Simulation summary

PBEsol on HSE06 geometries gives interstitial O in bixbyite In2O3 (space group Ia-3) (charge +1, spin 1/2, about C1 symmetry, nucleus: In with 6 O at 2.08 to 2.21 Å, 3.15 Å from the atom with the most spin) (remark: the isotropic part lacks core polarization) an isotropic hyperfine coupling constant a_iso for ¹¹⁵In of -33.4 MHz and a ¹¹⁵In anisotropic HF coupling A_aniso (A∥ = A_iso + 2A_aniso) of -0.28 MHz.

r2SCAN on HSE06 geometries predicts that a Zn-on-Ga antisite defect (Zn(Ga)) in indium gallium zinc oxide (space group No. 10) (Ga and Zn ordered in rows, charge +1, spin 1, about Cs symmetry, nucleus: In with 6 O at 2.15 to 2.23 Å, 4.66 Å from the atom with the most spin) (remark: a mean over unlike nuclei or directions; the isotropic part lacks core polarization) has an isotropic hyperfine coupling constant a_iso for ¹¹⁵In of -34.7 MHz and a ¹¹⁵In anisotropic HF coupling A_aniso (A∥ = A_iso + 2A_aniso) of 0.45 MHz.